Simulation summary

We ran dielectric-dependent PBE0 on an amorphous Zr<sub>0.7</sub>Si<sub>0.3</sub>O<sub>1.45</sub>N<sub>0.36</sub>/GaN stack (remark: a learned potential made the glass) and found that its calculated electronic band gap of the insulating layer is 4.731 eV.
We ran dielectric-dependent PBE0 on an amorphous Nd<sub>0.8</sub>Hf<sub>0.2</sub>O<sub>1.16</sub>N<sub>0.29</sub>/Ge stack (remark: a learned potential made the glass; this method failed its lab check; 4f levels left out) and found that its calculated electronic band gap of the insulating layer is 3.749 eV.
When amorphous Ta2Zr2O9 on Si is calculated with dielectric-dependent PBE0 (remark: a learned potential made the glass; this method failed its lab check), the calculated electronic band gap of the insulating layer is 5.552 eV.
We ran dielectric-dependent PBE0 on an amorphous Be<sub>2</sub>Y<sub>2</sub>O<sub>5</sub>/4H-SiC stack (remark: a learned potential made the glass) and found that its calculated electronic band gap of the insulating layer is 6.579 eV.
We ran dielectric-dependent PBE0 on an amorphous La<sub>0.7</sub>Si<sub>0.3</sub>O<sub>1.65</sub>/Si stack (remark: a learned potential made the glass; this method failed its lab check) and found that its calculated electronic band gap of the insulating layer is 6.038 eV.
When an amorphous Tm<sub>0.7</sub>Sc<sub>0.3</sub>O<sub>1.5</sub>/GaN stack is calculated with dielectric-dependent PBE0 (remark: a learned potential made the glass; 4f levels left out), the calculated electronic band gap of the insulating layer is 5.856 eV.
We ran dielectric-dependent PBE0 on an amorphous GaScO<sub>3</sub>/InAs stack (remark: a learned potential made the glass; this method failed its lab check) and found that its calculated electronic band gap of the insulating layer is 5.431 eV.
We ran dielectric-dependent PBE0 on an amorphous Al<sub>0.9</sub>Sn<sub>0.1</sub>O<sub>1.55</sub>/GaN stack (remark: a learned potential made the glass) and found that its calculated electronic band gap of the insulating layer is 6.033 eV.
When an amorphous La<sub>0.9</sub>Ti<sub>0.1</sub>O<sub>1.55</sub>/SiGe stack is calculated with dielectric-dependent PBE0 (remark: a learned potential made the glass; this method failed its lab check), the calculated electronic band gap of the insulating layer is 5.113 eV.
When an amorphous Nb<sub>0.7</sub>Si<sub>0.3</sub>O<sub>2.35</sub>/SiGe stack is calculated with dielectric-dependent PBE0 (remark: a learned potential made the glass; this method failed its lab check), the calculated electronic band gap of the insulating layer is 5.714 eV.
When an amorphous Y<sub>0.8</sub>B<sub>0.2</sub>O<sub>1.5</sub>/4H-SiC stack is calculated with dielectric-dependent PBE0 (remark: a learned potential made the glass), the calculated electronic band gap of the insulating layer is 6.098 eV.
When amorphous Ga0.5Zr0.5O1.5N0.17 on GaN is calculated with dielectric-dependent PBE0 (remark: a learned potential made the glass), the calculated electronic band gap of the insulating layer is 5.137 eV.
We ran dielectric-dependent PBE0 on an amorphous NbO<sub>1.52</sub>N<sub>0.65</sub>/ML MoTe<sub>2</sub> stack (remark: a learned potential made the glass; this method failed its lab check) and found that its calculated electronic band gap of the insulating layer is 3.604 eV.
We ran dielectric-dependent PBE0 on amorphous Ta1O2.14N0.24 on Ga2AsSb (remark: a learned potential made the glass; this method failed its lab check) and found that its calculated electronic band gap of the insulating layer is 4.782 eV.
When an amorphous In<sub>0.9</sub>Hf<sub>0.1</sub>O<sub>1.55</sub>/4H-SiC stack is calculated with dielectric-dependent PBE0 (remark: a learned potential made the glass), the calculated electronic band gap of the insulating layer is 3.019 eV.
When an amorphous SiO<sub>0.8</sub>N<sub>0.8</sub>/ML WSe<sub>2</sub> stack is calculated with dielectric-dependent PBE0 (remark: a learned potential made the glass; this method failed its lab check), the calculated electronic band gap of the insulating layer is 6.428 eV.